Simulation summary

Formula, Symmetry, Case, Theory, Remark, Ionisation energy [eV]
(110) KNdW2O8 surface, "C2/m, #12", "O-terminated, with O and KNdO2 beneath, from the bulk band edges", hybrid DFT (HSE06), 4f levels left out, 7.26
(011) K2CdSb(SH)S3 surface, "P-1, #2", "K-terminated, with SH and S beneath, from the bulk band edges", r2SCAN+rVV10, -, 4.51